Calculated properties

According to rev-vdW-DF2//r2SCAN+rVV10, the reaction SiH3CH3(g) → SiH2CH3* + H* (dissociative adsorption) at the two atoms of one dimer (bare Si and bare Si) on clean Si(001)-(2×1) with one Ge atom in the nearest equivalent top-layer site not bonded to the reaction site (2.36 nm² cell) (remark: not checked against measurements) has an E_ads before reaction (negative = bound) of -0.59 eV and an energy of the product relative to the separated reactants of -2.10 eV.
According to ωB97M-V//ωB97X-D3(BJ), the gas-phase reaction e + Ag(NH₃) → Ag⁺ + NH₃ + 2e (remark: not checked against measurements) has an E_th (thermochemical, 0 K) of 7.50 eV.
At the rev-vdW-DF2 level, the reaction of adsorbed N₂H₄ with adsorbed O to give adsorbed NH₂NH and adsorbed OH on Ru(0001) pre-covered with 11.8 O atoms per nm² (1.02 nm² cell) (remark: the barrier may be too low, as DFT didn't follow the whole path) shows a r(N···H) of the scissile bond in the transition structure of 1.35 Å, a hydrogen-oxygen distance in the activated complex (bond being formed) of 1.15 Å, a TS imaginary mode frequency with a frozen slab (absolute value) of 821 cm-1, a Bader charge on the adsorbate in the transition state (net) of -0.39 e and a ΔE_ZPE‡ for the forward reaction of -0.16 eV.
According to HSE06 on r2SCAN geometries, an O atom (bonded to 4 In; 3.32 Å from the defect) at an O vacancy holding one H (charge +1; as H on metal; the missing O was bonded to 3 In; nearest metals In at 1.9 Å, In at 2.3 Å, In at 2.4 Å, In at 3.4 Å and In at 4.0 Å) in In₂O₃ in the amorphous state (remark: such values missed their lab check; a learned potential made the glass) has a nuclear quadrupole coupling constant C_Q of ¹⁷O of 2.92 MHz.
At the r2SCAN+rVV10//rev-vdW-DF2 level, the reaction Co(Cp)* → Co(cyclo[CCHCHCHCH])* + H* on Si-terminated CoSi2(111) (remark: this method puts whole depositions too far uphill) shows a reaction energy E_rxn, non-interacting separate adsorbates of 0.41 eV.
According to r2SCAN+rVV10, the removal of one surface atom as RuI4(g) on RuAl(110) surface carrying 12.0 adsorbed iodine atoms per nm², with no adsorbates beforehand (1.00 nm² cell) (remark: not checked against measurements; a rebuilt layer, which a real surface needn't reach; an upper bound; r2SCAN+rVV10's magnetism here may be an artefact) has an E_rem, lowest value among the sites found, any ligands sourced from the surface of 3.20 eV.
At the CCSD(T)//ωB97X-D3(BJ) level, the removal of one hydrogen atom from an isolated CoHCl₂ molecule to leave CoCl₂ (remark: not checked against measurements; spin-contaminated) shows an energy required to break the bond at T = 0 K of 1.24 eV.
At the transition-state theory on rev-vdW-DF2//r2SCAN+rVV10 level, the reaction HfCl4 → HfCl3* + Cl* on amorphous InGaZnO₄ surface bearing 6.9 OH groups per nm² (1.16 nm² cell, gas at 10 Pa) (remark: this method missed its lab check on sticking probabilities; a lower path may exist; an unconfirmed saddle; includes a rearrangement of the surface; one patch of a glass that a learned potential made; other bonds change too; the adsorbed molecule has a nearly broken bond; the product can fall back, so it assumes a further step that takes 1 s; the slab has a lower form; with estimated vibrations) shows a log10(net TOF / s⁻¹) at 150 °C, without competing reactions of -2.1, a log10(net TOF / s⁻¹) at 250 °C, without competing reactions of 0.0, a log10(net TOF / s⁻¹) at 350 °C, without competing reactions of 0.2 and a log10(net TOF / s⁻¹) at 450 °C, without competing reactions of 0.3.
At the B2GP-PLYP-D3(BJ)//ωB97X-D3(BJ) level, gaseous AlMe3(OMe2) (name: (dimethyl ether)trimethylaluminium) (remark: not checked against measurements) shows a vertical ionization energy of 8.88 eV, an adiabatic ionisation potential (AIP) of 7.76 eV, an adiabatic electron affinity (anion is a weakly bound complex of fragments) of 0.64 eV and a vertical detachment energy (VDE) of the anion as a loosely bound fragment complex of 4.13 eV.
According to HSE06-D3(BJ)//r2SCAN+rVV10, 1,3-dimethylimidazol-2-ylidene adsorbed on NH₂/NH-terminated amorphous Si₃N₄ (4.3 NH₂/nm², 4.3 NH/nm²) (1.16 nm² cell) (remark: not checked against measurements; one patch of a glass that a learned potential made; the slab has a lower form) has an energy of molecular adsorption, with negative values meaning bound of -1.02 eV.
At the r2SCAN+rVV10 level, an O atom (bonded to C, and to 2 W of the surface) of intact adsorbed acetic acid on adsorbate-free W(110) (coverage 0.88 per nm²) (remark: at best metastable, as a reacted form is lower) shows a d(O–C) of 1.45 Å, a min. O-W bond length (to surface) of 2.10 Å, a distance from O to the farthest surface W atom bonded to it of 2.17 Å and a height above the topmost non-hydrogen atom of the adsorbate-free surface of 1.6 Å.
According to LAK on r2SCAN geometries, an O atom (bonded to 2 In and 2 Zn; 2.70 Å from the defect) at an O vacancy (charge 0; the missing O was bonded to 3 In; nearest metals In at 1.8 Å, In at 1.9 Å, In at 2.5 Å, In at 3.2 Å and Zn at 3.5 Å) in a-InGaZnO (In:Ga:Zn = 2:1:2) (remark: such values missed their lab check; a learned potential made the glass) has a nuclear quadrupole coupling constant C_Q of ¹⁷O of -1.59 MHz.
According to optB88-vdW//rev-vdW-DF2, C₂H₅ adsorbed on the Al/Sc-terminated Al₃Sc(111) surface (remark: the same calculation in rev-vdW-DF2 missed its lab check) has a formation energy referenced to gas-phase CH₄ and H₂ of 0.93 eV.
At the r2SCAN+rVV10 level, one Kr atom in densified amorphous SiO2 (at one cell's bottleneck, in a ring of 8 Si and 8 O atoms, centred 1.84 Å from the nearest atom of the undisturbed glass, closest contact Kr to O 2.57 Å) (remark: the glass is a bond-switching model) shows a hopping distance for the barrier crossing of 3.1 Å, a maximum displacement of any glass atom between the initial and final states of the hop of 0.6 Å, an E_m of that single hop from its higher-energy site (coarser settings) of 0.40 eV and an activation energy for that single hop out of the deeper well (coarser computational settings) of 1.53 eV.
According to ωB97X-D3(BJ), the exchange reaction SiHCl₃(g) + Zn(C₂H₅)₂(g) → SiHCl₂CH₂CH₃(g) + Zn(C₂H₅)Cl(g) has a r_Si–C (new bond in product 1) of 1.85 Å, a Si–C Mayer bond order in the first product (new bond) of 1.10, a first product's Hirshfeld charge on silicon of 0.36 e, a r_Zn–Cl (new bond in product 2) of 2.11 Å, a MBO(Zn–Cl) for the new bond in the second product of 1.02 and a Hirshfeld charge of the zinc atom in the second product of 0.50 e.
According to RPBE//rev-vdW-DF2, the reaction TiF4* + SiH3* → TiF3* + SiH3F* on Si-terminated C49-TiSi2(021) (axes a < c < b) (remark: this method puts whole depositions too far uphill; the surface itself rearranges) has a reaction energy E_rxn, non-interacting separate adsorbates of 0.52 eV.
According to PBE0-D3(BJ)//ωB97X-D3(BJ), gas-phase negative ion formation via e⁻ + InH₂I → InH₂⁻ + I (remark: not checked against measurements) has an E_th (thermochemical, 0 K) of 1.75 eV.
According to PBEsol on HSE06 geometries, interstitial nickel (Niᵢ) in gallium(III) nitride (charge +2, spin 1, about C3v symmetry, nucleus: Ga with 4 N at 1.93 to 2.01 Å, 3.93 Å from the atom with the most spin, mean of 3 alike) has a C_Q(⁶⁹Ga) of 16.1 MHz and a net spin within the atom's Voronoi cell of 0.008 electrons.
According to binary-encounter-Bethe (BEB) theory on Hartree-Fock orbitals with an ωB97M-V threshold, gaseous IrMe (name: methyliridium) (remark: not checked against measurements; Hartree-Fock's electronic state may differ from DFT's) has a total electron impact ionisation cross-section at 10 eV of 0.317 Å², a total electron impact ionisation cross-section at 12 eV of 0.947 Å², a total electron impact ionisation cross-section at 15 eV of 2.24 Å², a total electron impact ionisation cross-section at 20 eV of 4.46 Å², a total electron impact ionisation cross-section at 30 eV of 7.21 Å² and a total electron impact ionisation cross-section at 50 eV of 9.19 Å².
According to scalar-relativistic Hartree-Fock, an isolated pair of neutral K and La atoms (lowest electronic state found, head-on collision, by centre-of-mass energy) (remark: not checked against measurements) has an internuclear separation at closest approach for E = 1 eV of 2.823 Å, an internuclear separation at closest approach for E = 3 eV of 2.380 Å, an internuclear separation at closest approach for E = 10 eV of 1.948 Å, an internuclear separation at closest approach for E = 30 eV of 1.567 Å, an internuclear separation at closest approach for E = 100 eV of 1.179 Å and an internuclear separation at closest approach for E = 300 eV of 0.879 Å.
At the r2SCAN+rVV10 level, the removal of one surface atom as AlO(g) on O/Al(111) with 29.0 O atoms nm⁻² adsorbed on the originally clean surface (0.83 nm² cell) (remark: not checked against measurements; a rebuilt layer, which a real surface needn't reach; an upper bound) shows an E_rem, lowest value among the sites found, any ligands sourced from the surface of 8.14 eV.
At the HSE06 on r2SCAN geometries level, glide on (111) with slip vector 1/2[11̄0] in cubic boron monoarsenide in #216 (in the shuffle set, with 2×10²⁰ free holes per cm³) (remark: not checked against measurements) shows an unstable SFE with out-of-plane relaxation only of 3324 mJ/m².
At the optB88-vdW//rev-vdW-DF2 level, the reaction HCOOH* → CHOH* + O* on Mo(110) precovered with 5.3 Br per nm² (1.12 nm² cell) (remark: the same calculation in rev-vdW-DF2 missed its lab check on clean surfaces' barriers; the barrier may be too high, as the path starts above the reactants' lowest state; any barrier to entering the layer is left out) shows a saddle-point energy with respect to the gaseous reactant of -0.71 eV.
According to RPBE//r2SCAN+rVV10, the reaction O-H* + HfCp(NMe2)3 → O-Hf(C5H5)(NMe2)2* + HNMe2 (first ligand exchange) on a-Ta₂O₅ slab with a surface OH concentration of 4.7 per nm² (1.27 nm² cell) (remark: not checked against measurements; one patch of a glass that a learned potential made) has an adsorption energy E_ads of the reactant (negative = exothermic) of 0.20 eV, a net energy change from isolated reactants to isolated products of -1.12 eV, an energy of reaction ΔE_r at the most favourable site studied (reactants and products both separated) of -0.41 eV, a reaction energy ΔE from non-interacting reactants to adsorbed products, desorption not included of -0.72 eV and an energy cost of releasing the product molecule from the surface into the gas phase of -0.40 eV.
According to r2SCAN+rVV10, tetragonal ZrO₂ (P42/nmc) whose cation sites are 3.12% La and 3.12% Ga and whose O sites are 1.56% vacant for charge compensation (stress-free, one quasi-random Zr30LaGaO63 cell) (remark: not checked against measurements) has a minimum pseudocubic lattice parameter of 5.098 Å, a b_pc (a_pc ≤ b_pc ≤ c_pc) of 5.102 Å and a largest pseudocubic lattice parameter of 5.194 Å.
According to ωB97M-V/C-PCM//B3LYP-D4, the aqueous cleavage of the Ge-O bond of Ge(OH)3-OSiH3 (a cluster model of SiGe's oxide) by NH3 (3 further explicit waters, etchant at 1 mol/L, associative path) (remark: this method missed its lab check) has a Gibbs free energy change for forming the third intermediate (adduct) from the isolated reactants at 25 °C of 50.1 kJ mol⁻¹ and a relative free energy of the product complex (PC) at 25 °C, with the sum of the isolated reactants set to zero of 24.0 kJ mol⁻¹.
At the rev-vdW-DF2 level, the reaction Ni(Me-amd)2* + H* → Ni(Me-amd)* + HMe-amd* on Ni/Si-terminated NiSi(111) (HMe-amd: N,N'-dimethylacetamidine, Me-amd: N,N'-dimethylacetamidinate) shows a r(Ni···N) of the scissile bond in the transition structure of 3.06 Å, a nitrogen-hydrogen distance in the activated complex (bond being formed) of 1.31 Å, a TS imaginary mode frequency with a frozen slab (absolute value) of 1277 cm-1, a Bader charge on the adsorbate in the transition state (net) of -1.33 e and a ΔE_ZPE‡ for the forward reaction of -0.07 eV.
At the ωB97X-D3(BJ) level, gaseous SnMe3(O2CH) (name: (formato)trimethyltin) shows a maximum C-Sn-O angle of 148 ° and a ∠O–Sn–O of 51 °.
At the r2SCAN+rVV10 level, the etch step (*Ge)(*Si)(*SiH)SiH + HCl(g) → (*Ge)(*SiH)SiHCl + *SiH (HCl breaking the Si-Si back bond; Ge in place of one of the site's Si neighbours) on Si(100)-(2×1) passivated with one H per dimer atom (two per dimer) (1.18 nm² cell) (remark: not checked against measurements; other bonds change too) shows an E(product) − E(separated reactants) of -0.25 eV.
According to harmonic transition-state theory on rev-vdW-DF2, *CCO → *C2 + *O over Ir(111) (remark: this method missed its lab check on barriers) has a lg(k_fwd/s⁻¹) at 200 °C of -20.6, a lg(k_fwd/s⁻¹) at 300 °C of -14.9, a lg(k_fwd/s⁻¹) at 400 °C of -10.9 and a base-10 logarithm of the per-site reverse rate constant in s⁻¹ at 300 °C and unit coverages of -1.9.
At the DFT-HSE06 level, P on S's site in free-standing monolayer 1T-SnS2 (remark: such values missed their lab check) shows a transition level ε(+1/-1) measured from the VBM of 1.34 eV, a transition level ε(+1/-1) measured down from the CBM of 1.18 eV and an ε(+1/-1) vs. vacuum of -6.10 eV.
According to DFT-r2SCAN, an O vacancy with added H near the interface of amorphous SiO2 on amorphous InGaZnO4 (model 2) (3.4 Å into the amorphous InGaZnO4 from interface 2) (remark: one site in one model; the passivant doesn't stay bonded at the defect; includes a wider rearrangement of the stack; not checked against measurements) has a hydrogen binding energy with respect to interstitial H 5.0 Å into amorphous InGaZnO₄ (positive = bound), Fermi level at the conduction-band minimum of amorphous InGaZnO₄ of 0.52 eV.